Simulation summary

orthorhombic CaLa2Al2 (space group Cmmm, no. 65) was studied in vdW-DF-C09, where its E_form equals -0.2 eV per atom.